We ran HSE on Pdᵢ in rutile TiO₂ and found that its r_min(Pd–O), charge state q = +4 is 1.92 angstrom, its r_min(Pd–O), charge state q = +3 is 1.92 angstrom, its r_min(Pd–O), charge state q = +2 is 1.94 angstrom, its r_min(Pd–O), charge state q = +1 is 2.00 angstrom and its r_min(Pd–O), charge state q = 0 is 2.10 angstrom. When Pd_La in hexagonal La₂O₃ (space group P3̄m1, trigonal) is calculated with DD-RSH-CAM, the r_min(Pd–O), charge state q = +3 is 1.89 angstrom, the displacement of Pd from the lattice site in charge state +3 is 1.03 angstrom, the r_min(Pd–O), charge state q = +2 is 1.96 angstrom, the displacement of Pd from the lattice site in charge state +2 is 0.83 angstrom, the r_min(Pd–O), charge state q = -1 is 2.00 angstrom and the displacement of Pd from the lattice site in charge state -1 is 1.15 angstrom. We ran DD-RSH-CAM on Pd on Ga's site in alpha-Ga2O3 (space group R-3c) (remark: this charge state isn't settled) and found that its r_min(Pd–O), charge state q = +3 is 1.91 angstrom, its displacement of Pd from the lattice site in charge state +3 is 0.26 angstrom, its r_min(Pd–O), charge state q = +2 is 1.93 angstrom, its displacement of Pd from the lattice site in charge state +2 is 0.20 angstrom, its r_min(Pd–O), charge state q = +1 is 1.98 angstrom and its displacement of Pd from the lattice site in charge state +1 is 0.15 angstrom.